Q: What does r²SCAN give for HfSc₅As₆ (No. 12)?
A: The density of states at the Fermi level with spin-orbit coupling is 0.19 per eV per atom.

Task: estimate the r²SCAN result for Ag₃Sr₂ (No. 71).
Answer: Drude plasma frequency 4.26 eV, rms band velocity at the Fermi level 6.78 ×10⁵ m/s, ρ·λ 19.5 ×10⁻¹⁶ Ω m², minimum plasma frequency 3.40 eV, largest principal value of ωp 4.90 eV and ρ × λ (best axis) 14.7 ×10⁻¹⁶ Ω m²

Task: estimate the r²SCAN result for RhNi₄Mg (No. 216).
Answer: Vzz(Mg) 0.00 ×10²¹ V/m², Vzz(Ni) 0.61 ×10²¹ V/m², quadrupole asymmetry parameter for nickel 0.00, absolute value of eQV_zz/h at the nickel nucleus 2.40 MHz, highest zero-field quadrupole resonance frequency of the Ni nuclei 1.20 MHz and Vzz(Rh) 0.00 ×10²¹ V/m²

Task: estimate the r²SCAN shifted to the HSE06 gap with spin–orbit coupling result for Pa₂O₅H₂ (No. 65).
Answer: absorption threshold for vertical transitions at α = 1 μm⁻¹ 4.47 eV, calculated absorption edge offset above Eg 0.65 eV, absorption threshold for vertical transitions at α = 10 μm⁻¹ 5.24 eV, α at 589 nm (direct transitions only) 0.00 per μm and ideal PCE at 0.5 μm absorber thickness (direct transitions only) 0.0 %

Q: What does r²SCAN give for AlZn₂Ru (No. 71)?
A: The real permittivity ε′ at 633 nm is 8.3 and the imaginary part of the dielectric constant at a wavelength of 633 nm is 18.

Task: estimate the r²SCAN+rVV10 result for TaTi₂Te₆ (No. 12).
Answer: absorption cross section per particle volume (C_abs/V) for a small sphere immersed in water, 400 to 700 nm 15 μm²/μm³ and absorption cross section per particle volume (C_abs/V) for a small sphere immersed in water, 700 to 1350 nm 7.6 μm²/μm³

Task: estimate the r²SCAN+rVV10 result for Np₃LaK₄S₈ (No. 166).
Answer: Np–S nearest-neighbor distance 2.84 Å, La–S nearest-neighbor distance 2.89 Å and K–S nearest-neighbor distance 3.17 Å

Q: What does r²SCAN give for Ga₃MnLa (No. 119)?
A: The N(EF) is 0.36 per eV per atom.

Task: estimate the r²SCAN result for CoFeTa₂ (No. 38).
Answer: Weiss constant θ -109 K

Q: What does r²SCAN give for In₂RhMg₆ (No. 189)?
A: The average partial charge on magnesium by Bader partitioning is 1.43 e, the average partial charge on rhodium by Bader partitioning is -4.09 e and the average partial charge on indium by Bader partitioning is -2.25 e.

Task: estimate the r²SCAN+rVV10 result for OsCl₂F₂ (No. 65).
Answer: critical temperature for antiferromagnetic order 67 K, mean-field critical temperature 160 K, Weiss constant θ -201 K, magnon bandwidth 45 meV, largest spin-wave velocity 24 km/s and min. magnon speed 7.6 km/s

Q: What does r²SCAN give for CuLaBaSi₃ (No. 69)?
A: The formation energy from the elements is -0.60 eV atom⁻¹.